Crystal  Symmetry  Theory  Remark  Energy of mixing from K2CdBr4 and K2CdCl4 in the C2/m structure [meV/atom]
K2CdBrCl3  Cm  LAK  doubtful: it includes the strain energy of another functional's geometry  6.612